Simulation summary

Formula	Symmetry	Case	Theory	Remark	Result
FeBiO4	I41md	(110) surface, 9.7 Å film	PBEsol	-	highest spin moment of any atom 2.509 μ_B
orthorhombic Mg₃Pb₅S₈	#38	neutral sulfur vacancy (VS) (site 2 of 6), 32-site supercell, all Δμ = 0 relative to the elemental phases	HSE06	doubtful: it includes the strain energy of another functional's geometry	defect formation energy 2.56 eV